formula & case & method & vertical rise Δz of O at 4.82 fs [Å] & vertical rise Δz of O at 10.41 fs [Å] & vertical rise Δz of O at 16.16 fs [Å] & vertical rise Δz of O at 24.59 fs [Å] & vertical rise Δz of O at 34.21 fs [Å] & vertical rise Δz of O at 44.91 fs [Å] \\
\hline
bare m-HfO$_{2}$($\bar{1}$11) surface & recoil ejection of O from the surface, 10.97 eV O recoil perpendicular to and away from the surface, outermost site, 2 O–Hf surface bonds, cell area 1.31 nm², 0 K, one run & r2SCAN molecular dynamics & 0.54 & 1.07 & 1.50 & 2.03 & 2.54 & 3.04 \\